DFT results

Hf₂S₂TeSe (space group P-1) | SevenNet-l3i5 (machine-learned potential) (remark: doubtful: it includes the strain energy of another functional's geometry) | formation energy referenced to the C2/m phases of HfSSe and HfSTe: 1.218 meV atom⁻¹